Calculated properties

Calculations on a Pd atom occupying an Au lattice site (PdAu) in ZrAu2 (No. 139) (1 in 18) with r2SCAN yield a density of states within about 0.4 eV of the Fermi level of 0.472 states/eV per atom. Calculations on the neutral La vacancy (VLa) (next to 2 P, 1 Rh and 3 S) in La6RhP2S3 (No. 12) (36-atom cell) with r²SCAN+SOC yield a density of states within about 0.4 eV of the Fermi level of 0.436 states/eV per atom. Calculations on TaMoS3Te (No. 6) with r²SCAN+D3(BJ) yield a density of states within about 0.4 eV of the Fermi level of 0.324 states/eV per atom. With OFR2, we obtain for the neutral Ga vacancy (VGa) (site 4 of 6) in Ga6N5Sb (No. 6) (24-atom cell) a density of states within about 0.4 eV of the Fermi level of 0.300 states/eV per atom. With PBEsol, we obtain for an I atom occupying a S lattice site (I_S) (site 2 of 3) in V5S8 (No. 12) (1 in 16) a density of states within about 0.4 eV of the Fermi level of 0.620 states/eV per atom, a spin polarisation near the Fermi level of 15.13 %, a net spin moment of the cell of 3.09 μB and a largest spin moment on one atom of 1.364 μB. Calculations on Ti6Ga2C (No. 189) with LDA yield a density of states within about 0.4 eV of the Fermi level of 0.950 states/eV per atom. With PBEsol, we obtain for neutral Sb on the Se site (SbSe) (site 1 of 2) in La4SnSbSe2 (No. 10) (32-atom cell) a density of states within about 0.4 eV of the Fermi level of 0.374 states/eV per atom. With HSE06, we obtain for the neutral Al vacancy (VAl) in FeAlSi (No. 107) (27-atom cell) a density of states within about 0.4 eV of the Fermi level of 0.105 states/eV per atom, a spin polarisation near the Fermi level of 25.38 %, a net spin moment of the cell of 7.993 μB and a largest spin moment on one atom of 1.703 μB. With PBEsol, we obtain for a Ca atom occupying an In lattice site (CaIn) in B2 PdIn (1 in 16) a density of states within about 0.4 eV of the Fermi level of 0.357 states/eV per atom. Calculations on S substituting for Se (site 2 of 6) in HfZr3Se6Te2 (P3m1) (1 in 24) with r²SCAN+D3(BJ) yield a density of states within about 0.4 eV of the Fermi level of 0.160 states/eV per atom. With PBEsol, we obtain for Ge2Si13C (No. 8) a density of states within about 0.4 eV of the Fermi level of 0.070 states/eV per atom. Calculations on a vanadium atom occupying a Ti lattice site (site 3 of 3) in Ti3Ta2NbRu6 (No. 42) (1 in 6) with r2SCAN yield a density of states within about 0.4 eV of the Fermi level of 0.927 states/eV per atom, a spin polarisation near the Fermi level of 18.39 %, a net spin moment of the cell of 2.784 μB and a largest spin moment on one atom of 1.852 μB. With PBEsol, we obtain for ZnInAl10 (No. 12) a density of states within about 0.4 eV of the Fermi level of 0.355 states/eV per atom and an energy of mixing from ZnAl5 and InAl5 in the Cmmm structure of 9.324 meV/atom. Calculations on the neutral Hf vacancy (VHf) (next to 1 Cu and 7 Zn) in Hf6CuZn5 (No. 12) (24-atom cell) with LDA yield a density of states within about 0.4 eV of the Fermi level of 0.851 states/eV per atom. Calculations on Sr2YAg2 (No. 127) with HISS yield a density of states within about 0.4 eV of the Fermi level of 0.666 states/eV per atom. Calculations on IrO2 (P42/mnm) with optB86b-vdW yield a density of states within about 0.4 eV of the Fermi level of 0.474 states/eV per atom.